- amorphous SiO2 on β-Ga2O3(001), Ga atom (bonded to 5 O at 1.87 to 2.04 Å; 1.2 Å into the β-Ga2O3 from the interface) in a stack: HSE06 ΔSCF (remark: atoms' shifts narrowly missed their lab check; one small model of the interface) Ga 2p BE shift vs. the mean BE inside β-Ga2O3 0.51 eV
- gaseous FeI2, name: iron diiodide: CCSD(T)//ωB97X-D3(BJ) (remark: not checked against measurements; a ground state's spin is unsure) adiabatic IP 9.14 eV
- α-alumina in R-3c, N–N complex (NO–NO), charge -1, spin 1/2, about C1 symmetry, nucleus: Al with 5 O at 1.87 to 1.98 Å and 1 N at 1.88 Å, 1.88 Å from the atom with the most spin: PBEsol on HSE06 geometries e²qQ/h of ²⁷Al -6.58 MHz, atomic spin population (Voronoi partitioning) 0.006 electrons
- SiClI3 adsorbed on Ni-terminated δ-Ni2Si(100) (axes b < a < c): RPBE//rev-vdW-DF2 (remark: the same calculation in rev-vdW-DF2 missed its lab check on binding energies; some starts fell apart, so it may be short-lived) harmonic Gibbs free energy of adsorption at 10 Pa and 200 °C 0.82 eV, harmonic Gibbs free energy of adsorption at 10 Pa and 300 °C 1.09 eV, harmonic Gibbs free energy of adsorption at 10 Pa and 400 °C 1.36 eV
- monoclinic HfO2 in P21/c, Ba on Hf's site next to interstitial H, charge -3, C1 symmetry, local vibrational mode: the 3rd highest of 3: RPBE at r2SCAN's lattice (remark: may depend on the cell's size and k-points) harmonic vibrational wavenumber 961 cm⁻¹
- Ru(cyclo[CCHCHCHCH])Cp adsorbed on Ru(10-15): RPBE//rev-vdW-DF2 (remark: the same calculation in rev-vdW-DF2 missed its lab check) ΔE_f (vs. Ru(s), CH4(g), H2(g)) 11.55 eV
- hydrolysis of the Si–H bond of the silicon cluster model Si(SiH3)3-H in water, 3 further explicit waters, in pure water, associative path: ωB97M-V/C-PCM//B3LYP-D4 (remark: this method missed its lab check; in ωB97M-V/SMD it lies below a neighboring minimum, so is no barrier from that side) ΔG‡(TS1) relative to separated reactants (Si–O formation + 2 H transfers, 25 °C) 130.8 kJ/mol
- polar o-Hf0.5Zr0.5O2 with 6.25% of the cations replaced by Sn, (001) film at 0% biaxial strain, one quasi-random Hf15Zr15Sn2O64 cell: PBEsol (remark: not checked against measurements) ⟨ε^S⟩, static relative permittivity 24.1, through-thickness static dielectric constant at fixed strain 25.2, average high-frequency dielectric constant ε_∞ 5.32, long-axis (a) static dielectric constant, strain-clamped 20.9, static dielectric tensor component ε_22 at constant strain 26.2, ε_cc(0) at fixed strain, c being the polar axis 25.2
- CH3F/RuAl(110) adsorption system with a bare substrate, coverage 1.00 per nm², intact: r2SCAN+rVV10 substrate deformation energy E_def,sub 0.02 eV, molecular deformation energy on adsorption 0.01 eV, E_int between the deformed adsorbate and surface -0.42 eV, adsorption energy contribution from nonlocal vdW correlation -0.16 eV, zero-point vibrational energy difference upon adsorption 0.03 eV, ω_max of the adsorbate (harmonic) 3141 cm⁻¹
- oxygen interstitial (O_i) in amorphous In2O3, at a site where it rests at charge 0 as a peroxide ion, with O bonded to In at 2.16 Å, In at 2.22 Å, and O bonded to In at 2.11 Å, In at 2.33 Å, In at 2.53 Å: r2SCAN (remark: a learned potential made the glass; not checked against measurements, and a related check on crystals missed; one site in one model) E(2-/0) - E_VBM 0.82 eV
- single F-for-O substitution in amorphous-phase InGaZnO4, charge +1, as a fluoride ion, with F bonded to Ga at 1.96 Å, Zn at 1.96 Å: r2SCAN (remark: a learned potential made the glass) largest harmonic vibrational wavenumber with only the defect atoms free to move 459 cm⁻¹, net charge on that F (Bader partitioning) -0.80 e
- amorphous mixed oxide of indium, gallium and zinc in the atomic proportions 5:1:6, O atom (bonded to 2 In and 2 Zn; 3.08 Å from the defect) at interstitial H (charge +1; as a hydroxyl; nearest metals Zn at 2.4 Å, Zn at 2.6 Å, In at 2.7 Å, In at 2.9 Å and Zn at 3.0 Å): LAK on r2SCAN geometries (remark: such values missed their lab check; a learned potential made the glass) ¹⁷O quadrupole coupling constant (C_Q) -0.22 MHz
- a free-standing (111) film of 8 cation layers cut from polar orthorhombic (Pca21) Hf0.5Zr0.5O2, polar axis c, Hf and Zr in alternate planes, with 4 H2O taken up on each face per 45 Å² cell: r2SCAN+rVV10 (remark: not checked against measurements) mean bond length of oxygen with 3 cation neighbours on the positively polarised face 2.11 angstrom, ⟨q_Bader⟩ of O_3c at the positive polar surface -1.32 e, mean bond length of oxygen with 4 cation neighbours on the positively polarised face 2.19 angstrom, ⟨q_Bader⟩ of O_4c at the positive polar surface -1.34 e, mean bond length ⟨d⟩ between OH and its 1 cation neighbour on the face with positive bound charge 2.14 angstrom, mean Bader charge of OH ligands bound to 1 cation on the face at the positive end of the polarization -0.71 e
- a shorted capacitor of polar (Pca21) Hf0.5Zr0.5O2 (001) between Hf-ended HfN(111) electrodes, 8 cation planes thick, ordered alloy, rock-salt HfN strained to fit the film, abrupt single-domain model, polarization counted from cubic fluorite: r2SCAN+rVV10 (remark: not checked against measurements; the electrode is strained by up to 5.3%; the film became distorted at an interface) normalized out-of-plane polarization P/P_bulk in the middle of the film 91 %
- interstitial oxygen in amorphous indium gallium zinc oxide (In:Ga:Zn = 2:1:3), mean over sites, Fermi level at the conduction band minimum, against ½O2: HSE06 (relaxed in HSE06) (remark: a learned potential made the glass; not checked against measurements, and a related check on crystals missed) ΔE_f (charge 0) 0.78 eV, ΔE_f (charge -1) 0.45 eV, ΔE_f (charge -2) -0.73 eV
- clean Mo(110) surface, reaction Mo(NtBu)2(NMe2)2 → Mo(NtBu)2(NMe2)* + NMe2* (Mo(NtBu)2(NMe2)2 = bis(tert-butylimido)bis(dimethylamido)molybdenum) at a full inhibitor layer of ethanol (bound by EtOH → C2H5O* + ½ H2; 5.9 per nm²), less one molecule per cell,, 1.54 nm² cell, gas at 10 Pa: transition-state theory on rev-vdW-DF2//r2SCAN+rVV10 (remark: not checked against measurements; a lower path may exist; from a constrained structure, not a true saddle; the inhibitors move aside, over an unknown barrier; the reference layer relaxed to a lower form; with estimated vibrations) Arrhenius activation energy of the reaction from the adsorbed state at 250 °C 2.37 eV, log10 of the surface reaction rate constant relative to the adsorbed state, k in s⁻¹, T = 250 °C -14.3, base-10 logarithm of the per-site forward rate in s⁻¹ at 250 °C, assuming no reverse reaction -24.8
- amorphous mixed oxide of indium, gallium and zinc in the atomic proportions 10:1:1, O atom (bonded to 2 In, 1 Ga and 1 Zn; 2.59 Å from the defect) at interstitial H (charge -1; as H on metal; nearest metals In at 1.9 Å, In at 2.0 Å, Ga at 2.8 Å, Ga at 3.0 Å and In at 3.1 Å): r2SCAN (remark: not checked against measurements; a learned potential made the glass; usually not the lowest form at this charge; without the cell's charged background, about 0.2 eV higher per unit of positive charge; with the core hole its sign may differ) initial-state O 1s binding energy relative to the average for oxygen in the defect-free film -0.09 eV, initial-state ΔBE(O 1s) vs. the same atom without the defect -0.03 eV
- atomic Cl adsorbed on Si-terminated C54-TiSi2(111) precovered with 3.7 N(CH3)2 per nm², 1.36 nm² cell: r2SCAN+rVV10//rev-vdW-DF2 (remark: the same calculation in rev-vdW-DF2 missed its lab check on clean surfaces) binding energy to the surface (negative if bound) -3.42 eV, adsorption energy penalty vs. the clean surface (positive = weaker binding) -0.10 eV
- Cl-covered Ge(110), reaction GeH4(g) + Cl* → GeH3* + HCl(g) (exchange with a surface group; the two bonds swap partners) at a surface Ge atom, 1.36 nm² cell: ωB97M-V//r2SCAN+rVV10 with a CCSD(T) cluster correction (remark: not checked against measurements; includes a rearrangement after desorption; includes the strain of a crowded layer) energetic span δE, max(E_j − E_i) with state j after state i, desorption included 2.71 eV
- CrB-type HfNi, r2SCAN structure, axes a < c < b: LAK ballistic conductance per unit area across the (111) plane 0.578 ×10¹⁵ S/m²
- the gas-phase dissociative electron attachment e⁻ + NiCl2(SMe2) → NiCl(SMe2) + Cl⁻: PBE0-D3(BJ)//ωB97X-D3(BJ) (remark: not checked against measurements) thermodynamic threshold (T = 0 K) -0.27 eV
- ZnO:Si (P63mc, [Si] = 2.6×10²¹ cm⁻³, 6.25% of Zn sites), periodic array of neutral dopants, at the undoped r2SCAN lattice, no spin-orbit coupling: HSE06 on r2SCAN geometries (remark: this method missed its lab check) calculated ΔE_g (undoped host, same electron density, jellium background) -0.489 eV, increase in the absorption threshold energy on adding the same number of electrons to the undoped host in jellium 2.499 eV, electron optical effective mass (undoped host, same electron concentration, jellium background) 0.632 m0, intraband plasma frequency of the pure host at equal electron doping with a homogeneous neutralizing background 3.40 eV
- a-SiO2 terminated by OH at an areal density of 4.1 nm⁻², band of the skeletal bend at CH bonded to two C and Hf (mixed with the bend of CH bonded to two C and Hf; skeletal bend at Hf bonded to five C, N and two O; 2 modes per cell) at the reacting site after the step O-H* + O-Hf(C5H5)(NMe2)2* → (O)2Hf(C5H5)(NMe2)* + HNMe2 (earlier: HfCp(NMe2)3 binds at O-H and loses NMe2 as HNMe2), 1.5 nm² cell: r2SCAN+rVV10 (remark: such values missed their lab check in r2SCAN+rVV10; one small patch, and a learned potential made the glass; the product may have lower forms) ν̃_harm of the band's lowest-wavenumber component 859 cm⁻¹, ω_harm (highest mode of the band) 864 cm⁻¹
- the aqueous cleavage of the Si-N bond of SiF-NH at a corner of the cage Si4(NH)6, whose other corners bear H (a cluster model of silicon nitride) by F⁻, 3 further explicit waters, etchant at 1 mol/L, associative path: LC-ωPBE-D3(BJ)/SMD//B3LYP-D4 (remark: this method missed its lab check; in ωB97M-V/SMD it lies below a neighboring minimum, so is no barrier from that side) ΔG(separated reactants → Si-N cleavage TS3) at 25 °C 46.1 kJ/mol
- the reaction Co(Me-amd)2(g) + 4/3 AlH(CH3)2(g) → CoAl(s) + 1/3 AlH2(Me-amd)(g) + 5/3 CH3CN(g) + 13/6 C2H4(g) + 5/3 HCN(g) + 25/6 H2(g), Me-amd: N,N'-dimethylacetamidinate: r2SCAN+rVV10//rev-vdW-DF2 (remark: this method missed its lab check, putting depositions too far uphill) E_elec(products) − E_elec(reactants) 4.10 eV, ΔG_rxn (200 °C, each gas at 1 bar) -1.46 eV, ΔG_rxn (300 °C, each gas at 1 bar) -2.41 eV, ΔG_rxn (400 °C, each gas at 1 bar) -3.36 eV
- regular Ga-O bond near the a-HfO2/a-InGa3Zn2O8 interface, 2.2 Å into the amorphous InGa3Zn2O8 from interface 1, total charge 0, reaction: Ga-O + HF → Ga-F + H-O: r2SCAN (remark: one path at one site in one model; the bonds that change differ from those named; an end point may not be fully relaxed; more than one step, with one saddle converged; the path dips below its end; the products have a lower arrangement; not checked against measurements) reverse activation energy 0.60 eV
- aqueous species FeF(H2O)5²⁺, octahedral, sextet: B3LYP-D4/C-PCM with 12 explicit outer waters average iron–fluorine bond length 1.849 angstrom, Fe–water bond distance (avg.) 2.081 angstrom, H-bond count with outer waters (solute as donor) 10, number of H-bonds accepted from outer-shell waters 3
- one K atom on suspended single-layer 1H-TaS2 with two vertically aligned S vacancies, one per face: rev-vdW-DF2 (remark: the same calculation in r2SCAN+rVV10 missed its lab check) E_TS − E_free atom for penetration through the sheet 1.22 eV, energy relative to bulk K at the transition state for passing through 2.05 eV, ΔE_TS for passing through the sheet (ref. adatom on pristine sheet) 4.62 eV
- cyclo[CH(SiH2)CHCHCHCH]* on Si-terminated TaSi2(10-12): optB88-vdW//rev-vdW-DF2 (remark: the same calculation in rev-vdW-DF2 missed its lab check) formation energy relative to SiH4(g), CH4(g) and H2(g) 4.10 eV
- N adatom on the Al-terminated Al3Ta(110) surface, 1.4 N atoms/nm², most stable site: BEEF-vdW on rescaled rev-vdW-DF2 geometries (remark: the same calculation in rev-vdW-DF2 missed its lab check on pure metals) reaction energy ΔE of NH3(g) → N(ads) + 3/2 H2(g) (ΔE < 0 exothermic) 0.08 eV
- amorphous mixed oxide of indium, gallium and zinc in the atomic proportions 3:1:1, In atom (bonded to 6 O at 2.06 to 2.60 Å), defect-free, quenched sample 3: r2SCAN with semicore states (remark: such values missed their lab check, which had only other elements; a learned potential made the glass) quadrupole coupling constant C_Q of ¹¹⁵In 241 MHz
- HfRhSi in Pnma, r2SCAN structure, axes b < a < c: HSE06 + Boltzmann transport with a constant mean free path (remark: the same calculation in r2SCAN missed its lab check; a component's sign depends on the scattering that is assumed) low-field ordinary Hall constant at 295 K for a field applied along the a direction (positive if hole-like) -1.32 ×10⁻¹⁰ m³/C, ordinary low-field Hall coefficient R_H for B ∥ b at 295 K (negative for electrons) 2.38 ×10⁻¹⁰ m³/C, initial slope dρ_H/dB of the ordinary Hall resistivity at 295 K for B ∥ c (negative if electron-like) 1.02 ×10⁻¹⁰ m³/C, direction-averaged ordinary low-field Hall coefficient R_H at 295 K (negative for electrons) 0.692 ×10⁻¹⁰ m³/C